Calculations on the etch step (*Si)SiI3 + HI(g) → *SiH + SiI4(g) (HI breaking the last Si-Si back bond; once the site has reacted with 2 HI) on Si(111), with one H on each top Si atom (1.15 nm² cell) with HSE06-D3(BJ)//r2SCAN+rVV10 (remark: r2SCAN+rVV10 missed its lab check on barriers; a lower path may exist; other bonds change too) yield a barrier height ΔE‡ above the adsorbed pre-reaction complex of 1.68 eV, a transition-state energy relative to the separated reactants of 1.31 eV and an overall activation barrier including desorption (largest uphill energy difference from any state to a later one) of 1.68 eV. Calculations on the reaction O-H* + CoCp(CO)2 → O-Co(CO)2* + CpH (first ligand exchange) on SiO₂(101) surface (α-cristobalite) bearing 4.9 OH/nm² as single silanols (A = 1.63 nm² per surface cell) with HSE06-D3(BJ)//r2SCAN+rVV10 (remark: r2SCAN+rVV10 missed its lab check on barriers; a spin crossing wasn't calculated) yield a ΔE‡ (from the adsorbed state) of 1.99 eV, a transition-state energy relative to the separated reactants of 1.19 eV, a ΔE‡_rev (adsorbed products) of 0.60 eV and an overall barrier height, largest energy difference between any state and a later, higher one, counting desorption of 1.99 eV. With r2SCAN+rVV10, we obtain for the reaction Cl* + H* → HCl(g) (recombinative desorption) at two bonded surface atoms (Ga-Cl and Sb-H) on otherwise clean GaSb(110) surface (A = 1.58 nm² per surface cell) (remark: this method missed its lab check on barriers) a ΔE‡ of 1.28 eV and a ΔE‡_rev (adsorbed products) of 0.43 eV. Calculations on the etch step (*Ge)(*GeH)(*Si)Si(OH) + HF(g) + HF(g) → (*Ge)(*GeH)(*Si)SiF + HF(g) + H2O(g) (HF replacing OH, with a second HF as the proton's relay) on Si0.5Ge0.5(100), with OH on each dimer's Si and H on its Ge, on alternate sides of the row (at a site where one Si atom starts bonded to O at 1.66, Si at 2.37, Ge at 2.39, Ge at 2.46 Å, 1.22 nm² cell) with r2SCAN+rVV10 (remark: this method missed its lab check on barriers; one random arrangement of the alloy) yield a barrier height measured from the adsorbed state of 0.73 eV, a transition-state energy relative to the separated reactants of -0.47 eV, a barrier for the reverse step, starting from the adsorbed products of 0.83 eV and a maximum energy climb along the path through desorption, from any state to a later one of 0.88 eV. Calculations on the reaction N-H* + Ge(OEt)4 → N-Ge(OEt)3* + EtOH (first ligand exchange) on β-Si₃N₄(0001) surface with 6.0 NH₂/nm² and 6.0 NH/nm² (in-plane supercell area of 1.50 nm²) with RPBE//r2SCAN+rVV10 (remark: r2SCAN+rVV10 missed its lab check on barriers) yield an intrinsic activation energy (adsorbed state to transition state) of 0.36 eV, a transition-state energy relative to the separated reactants of 1.50 eV, a ΔE‡_rev (adsorbed products → TS) of 0.68 eV and a largest energy rise from any state to any later state along the reaction coordinate, including product desorption of 1.50 eV. Calculations on the etch step *GaF2 + HF(g) → *GaF2-F + H (on 1 P), where F is shared with Ga (HF splitting its H-F bond; once the site has reacted with 2 HF) on pristine GaP(110) surface (surface area of 1.25 nm² per cell) with ωB97M-V//r2SCAN+rVV10 (remark: not checked against measurements; a barrierless path may exist) yield an Ea from an intermediate of 0.50 eV, a transition-state energy relative to the separated reactants of -0.59 eV and an activation energy of the reverse reaction, measured from an intermediate of 0.79 eV. Calculations on the etch step (*Ge)GeCl3 → *GeCl + GeCl2(g) (GeCl2 leaving) on Ge(111) with a monolayer of H (one on each outermost Ge atom) (simulation cell of 1.25 nm²) with rev-vdW-DF2//r2SCAN+rVV10 (remark: r2SCAN+rVV10 missed its lab check on barriers) yield an E_act of 0.90 eV, a ΔE‡_rev (adsorbed products → TS) of 0.57 eV and an overall activation barrier including desorption (largest uphill energy difference from any state to a later one) of 0.90 eV. Calculations on the etch step (*N)(*O)2Si(NH2) + HF(g) + NH3(g) → (*N)(*O)SiF(NH2) + *OH + NH3(g) (HF breaking the Si-O back bond, with NH3 as the proton's relay) on amorphous Si₂N₂O with surface concentrations [NH₂] = 1.7 nm⁻², [OH] = 3.4 nm⁻² and [NH] = 3.4 nm⁻² (Si site with initial bond lengths Si-O 1.63, 1.64 Å and Si-N 1.71, 1.72 Å, breaking the 1.63 Å bond, 1.18 nm² cell) with r2SCAN+rVV10 (remark: this method missed its lab check on barriers; a higher saddle may lie on the way; a proton is already shared or passed in the adsorbed state; its edge-sharing tetrahedra may be unusually reactive; one patch of a glass that a learned potential made; one site of one small amorphous model; other bonds change too; the saddle covers only a later part of the step; the surface is metastable, as it has a lower form) yield a barrier height ΔE‡ above the adsorbed pre-reaction complex of 1.09 eV. With r2SCAN+rVV10, we obtain for the ligand transfer F* + Si(CH3)3(NMe2) → NMe2* + SiF(CH3)3, which hands NMe2 to a top Hf atom (originally bonded to 6 F) on HfF₄ (amorphous) (surface area of 1.39 nm² per cell) (remark: this method missed its lab check on barriers; one site of one small amorphous model) a barrier height measured from the adsorbed state of 1.40 eV, a transition-state energy relative to the separated reactants of -0.32 eV, a barrier for the reverse step, starting from the adsorbed products of 0.74 eV and a maximum energy climb along the path through desorption, from any state to a later one of 1.47 eV. Calculations on the etch step *AsH + HCl(g) → Cl (on 1 In) + *AsH-H (HCl splitting its H-Cl bond; once the site has reacted with 1 HCl) on clean In₀.₅Ga₀.₅As(110) (simulation cell of 1.46 nm²) with RPBE//r2SCAN+rVV10 (remark: not checked against measurements; a barrierless path may exist; the alloy is an ordered stand-in) yield a barrier height ΔE‡ above the adsorbed pre-reaction complex of 0.85 eV, a transition-state energy relative to the separated reactants of 0.62 eV and an activation energy of the reverse reaction of 0.58 eV. Calculations on the reaction H* + H* → H2(g) (recombinative desorption) at two bonded surface atoms (Ga-H and As-H) on biaxially strained GaAs(110) (+1.5% in plane, otherwise clean) (A = 1.39 nm² per surface cell) with ωB97M-V//r2SCAN+rVV10 (remark: r2SCAN+rVV10 missed its lab check on barriers; a higher saddle may lie on the way) yield a ΔE‡ of 1.66 eV and a ΔE‡_rev (adsorbed products) of 1.52 eV. With HSE06-D3(BJ)//r2SCAN+rVV10, we obtain for the ligand transfer F* + AlCl(CH3)2 → CH3* + AlFCl(CH3), which hands CH3 to a top Ba atom (originally bonded to 7 F) on (111) facet of BaF₂ (surface area of 1.48 nm² per cell) (remark: r2SCAN+rVV10 missed its lab check on barriers; a higher saddle may lie on the way; a lower path may exist) a barrier height measured from the adsorbed state of 2.86 eV, a transition-state energy relative to the separated reactants of 0.59 eV, a barrier for the reverse step, starting from the adsorbed products of 1.86 eV and a maximum energy climb along the path through desorption, from any state to a later one of 3.42 eV. Calculations on the etch step *OH + *OH → *O + H2O(g) (H2O forming from OH and a neighbouring OH; once the site has reacted with 2 HCl) on clean rutile GeO₂(110) surface (simulation cell of 1.07 nm²) with rev-vdW-DF2//r2SCAN+rVV10 (remark: not checked against measurements; sensitive to the slab's thickness; the initial surface may have a lower form) yield an E_act of 2.07 eV and a ΔE‡_rev (adsorbed products → TS) of 0.78 eV. With rev-vdW-DF2//r2SCAN+rVV10, we obtain for the reaction O-H* + O-WCl4* → (O)2WCl3* + HCl (later ligand exchange; following O-H* + WCl5 → O-WCl4* + HCl; the grafted W is bonded to one O and one OH of the surface) on a-InGaZnO₄ with 6.9 OH/nm² (A = 1.16 nm² per surface cell) (remark: r2SCAN+rVV10 missed its lab check on barriers; may be largely strain; one patch of a glass that a learned potential made; other bonds change too; the initial surface has a lower form; the reference surface relaxed to a lower form; the saddle covers only part of the step; the starting fragment isn't quite the equation's) a ΔE‡ of 0.56 eV. Calculations on the reaction C2H5* → H* + C2H4(g) (β-hydride elimination; the group's β H atom goes to a surface N atom that is three or more bonds from its site) at two bonded surface atoms (In-C2H5 and N-H) on otherwise clean InN(101̄0) surface (A = 1.61 nm² per surface cell) with RPBE//r2SCAN+rVV10 (remark: not checked against measurements) yield a ΔE‡ of 1.04 eV and a ΔE‡_rev (adsorbed products) of 1.05 eV. With RPBE//r2SCAN+rVV10, we obtain for the ligand transfer F* + BCl3 → Cl* + BFCl2, which hands Cl to a top Al atom (originally bonded to 5 F) on AlF₃ (amorphous) (surface area of 1.39 nm² per cell) (remark: r2SCAN+rVV10 missed its lab check on barriers; one site of one small amorphous model; the barrier may be largely the molecule's release from another site) a barrier height measured from the adsorbed state of 0.45 eV, a transition-state energy relative to the separated reactants of 0.55 eV, a barrier for the reverse step, starting from the adsorbed products of 0.69 eV and a maximum energy climb along the path through desorption, from any state to a later one of 0.55 eV. With RPBE//r2SCAN+rVV10, we obtain for the etch step *ZnCl + HCl(g) → *ZnCl-Cl + H (on 1 S) (HCl splitting its H-Cl bond; once the site has reacted with 1 HCl) on clean zincblende ZnS(110) (surface area of 1.22 nm² per cell) (remark: not checked against measurements; a barrierless path may exist; a higher saddle may lie on the way; the saddle covers only a later part of the step) a barrier height measured from the adsorbed state of 0.49 eV and a transition-state energy relative to the separated reactants of 0.34 eV. Calculations on the ligand transfer F* + CCl4 → Cl* + CFCl3, which hands Cl to a top La atom (originally bonded to 9 F) on (0001) facet of LaF₃ (surface area of 1.33 nm² per cell) with HSE06-D3(BJ)//r2SCAN+rVV10 (remark: r2SCAN+rVV10 missed its lab check on barriers; a lower path may exist; other bonds change too) yield a barrier height measured from the adsorbed state of 1.84 eV, a transition-state energy relative to the separated reactants of 1.24 eV, a barrier for the reverse step, starting from the adsorbed products of 2.21 eV and a maximum energy climb along the path through desorption, from any state to a later one of 1.84 eV. With HSE06-D3(BJ)//r2SCAN+rVV10, we obtain for the reaction O-TiBr3* + H2O → O-TiBr2(OH)* + HBr (co-reactant's ligand exchange; following O-H* + TiBr4 → O-TiBr3* + HBr; the grafted Ti is bonded to one O and one OH of the surface) on hydroxylated anatase TiO2(001), with 4.7 terminal OH per nm² (1.28 nm² cell) (remark: r2SCAN+rVV10 missed its lab check on barriers; the barrier may be largely the molecule's release from another site; the saddle covers only part of the step; the saddle may be that of another motion) a ΔE‡ (from the adsorbed state) of 0.57 eV, a transition-state energy relative to the separated reactants of -0.19 eV, an activation energy of the reverse reaction starting from an intermediate of 0.24 eV and an overall barrier height, largest energy difference between any state and a later, higher one, counting desorption of 0.97 eV. Calculations on the reaction O-H* + MnCp2 → O-Mn(C5H5)* + CpH (first ligand exchange) on hydroxyl-covered α-Al₂O₃(0001) surface bearing 15.3 bridging OH groups nm⁻² (A = 1.37 nm² per surface cell) with RPBE//r2SCAN+rVV10 (remark: r2SCAN+rVV10 missed its lab check on barriers; a higher saddle may lie on the way; a spin crossing wasn't calculated; the saddle covers only a later part of the step) yield a ΔE‡ (from the adsorbed state) of 1.82 eV and a transition-state energy relative to the separated reactants of 1.32 eV. With RPBE//r2SCAN+rVV10, we obtain for the etch step CH3Cl(g) → CH3 (on 3 Ni) + Cl (on 3 Ni) (CH3Cl breaking its C-Cl bond) on clean (111) surface of nickel (surface area of 0.83 nm² per cell) (remark: not checked against measurements) a barrier height measured from the adsorbed state of 0.62 eV, a transition-state energy relative to the separated reactants of 0.80 eV, an Ea,rev of 1.62 eV and an overall barrier (largest rise from any state to a later one) of 0.80 eV. With r2SCAN+rVV10, we obtain for the reaction O-H* + SiH2(NEt2)2 → O-SiH2(NEt2)* + HNEt2 (first ligand exchange) on hydroxylated bixbyite In2O3(111), with 3.4 bridging OH per nm² (1.78 nm² cell) (remark: this method missed its lab check on barriers; no saddle was found; the barrier from the intact adsorbed state is unknown) a forward barrier from the beginning of the reaction path of 0.00 eV and an overall barrier height, largest energy difference between any state and a later, higher one, counting desorption of 0.26 eV. With HSE06-D3(BJ)//r2SCAN+rVV10 with a ωB97M-V cluster correction, we obtain for the etch step (*C)2(*CH)CH + HCl(g) → (*C)(*CH)CHCl + *CH (HCl breaking the C-C back bond) on dimer-reconstructed diamond(100)-(2×1) capped with one H per dimer atom (simulation cell of 1.01 nm²) (remark: r2SCAN+rVV10 missed its lab check on barriers) a barrier height ΔE‡ above the adsorbed pre-reaction complex of 4.26 eV, a transition-state energy relative to the separated reactants of 4.13 eV, an activation energy of the reverse reaction of 0.69 eV and an overall energy barrier (largest rise from any state to a later one) of 4.26 eV. Calculations on the ligand transfer F* + SiCl4 → Cl* + SiFCl3, which hands Cl to a top Sc atom (originally bonded to 6 F) on ScF3(100) at its sixfold site (1.62 nm² cell) with RPBE//r2SCAN+rVV10 (remark: r2SCAN+rVV10 missed its lab check on barriers) yield a barrier height measured from the adsorbed state of 0.92 eV, a transition-state energy relative to the separated reactants of 1.17 eV and a barrier for the reverse step, starting from the adsorbed products of 1.17 eV.